Computed values

gaseous TaCl4(StBu)⁻, doublet, anion of: (tert-butanethiolato)tetrachlorotantalum; ωB97X-D3(BJ); largest Cl-Ta-S angle: 113 degrees